Crystal & Symmetry & Case & Method & Remark & Result \\
\hline
CuAl & Pmmn & (010) in-plane biaxial strain of +3.6% & EAM (force field) & doubtful: it relaxed to a cell whose proportions differ from the given one's by over 8% & energy difference ΔE with respect to the unstrained lattice 7.592 meV per atom; mean biaxial stress (tension positive) 2.007 GPa \\
HfPbBi$_2$O$_6$ & Pmm2 & - & MACE-MPA-0 (machine-learned potential) & - & heat of formation -1.9 eV atom⁻¹ \\
HfZrO4 & Pmmn & +1.6% biaxial strain in the (001) plane, other dimensions held & LDA & - & energy difference ΔE with respect to the unstrained lattice 10.31 meV per atom; mean biaxial stress (tension positive) 9.888 GPa \\
Zn$_4$Ag$_2$AuPt & Pmmm & - & revPBE & - & electronic DOS in a window of about ±0.2 eV centered on the Fermi energy 0.288 states/eV per atom \\
HfZrN2 & P4/mmm & +1% biaxial strain in the (001) plane & PBE & - & computed E$_{gap}$ 0.0 eV \\
Li2SbAsO6 & R-3 & R-3 order with 100% unlike pairs & SevenNet-l3i5 (machine-learned potential) & - & ω$_{max}$(Γ) of the simulation cell 690.4 cm^-1; energy difference ΔE with respect to the R3 ordered configuration 0.126 meV per atom \\
SnBr4 & P21/c & at 2 GPa & GLLB-SC & - & m$_e$* 0.61 m0 \\
VZrS$_4$ & P$\bar{6}$m2 & - & LDA & - & V/N 18 Å^3/atom \\
ordered NbSeS$_{0.5}$Te$_{0.5}$ & - & two-dimensional crystal, +2% in-plane uniaxial strain perpendicular to the shortest lattice vector & r2SCAN & - & electronic DOS in a window of about ±0.2 eV centered on the Fermi energy 0.765 states/eV per atom \\
AlGaO$_3$ & Pm$\bar{3}$m & - & PBE & without LO-TO splitting & top zone-centre optical mode 805 cm^-1 \\
ordered PbHf$_{0.5}$Ti$_{0.5}$O$_3$ & R3m & - & PBE & doubtful: it includes the strain energy of another functional's geometry & heat of formation -2.4 eV atom⁻¹ \\
AlB2N3 & Imm2 & +2.25% shear strain between [010] and [001] & PBE & without LO-TO splitting & top zone-centre optical mode 944 cm^-1 \\